DFT results

At the r²SCAN+D3(BJ)+SOC level, Sc4InAlN6 [C2/m] shows a theoretical minimum direct energy gap of 2.065 eV.